DFT results

IGZO in P2/m, Caᵢ, no cation disorder, lowest-energy geometry found on the diffusion pathway
functional: DFT-r2SCAN
remark: a rival form or path lies close; not checked against measurements
lowest principal value of the elastic dipole tensor for q = +2, EF = E_VBM (positive = expansive): 16.3 eV
middle eigenvalue of the elastic dipole tensor, charge state +2, EF at the valence band maximum (positive for lattice expansion): 27.0 eV
highest principal component of the elastic dipole tensor, P_max (charge state +2, Fermi level at the valence band maximum, positive for expansion of the host): 43.0 eV

SiO₂(101) (α-cristobalite, 4.9 single Si-OH/nm²), ordered monolayer of the silanetriol C7H10O3Si (O-H* + R-Si(OH)3 → O-Si(OH)2R* + H2O, R = benzyl)
functional: optB88-vdW on rev-vdW-DF2 geometries
remark: not checked against measurements; the silanes aren't cross-linked; a small difference, which magnifies errors
differential reaction energy per molecule from 2.45 to 4.90 molecules/nm² (negative = favorable): -1.0 eV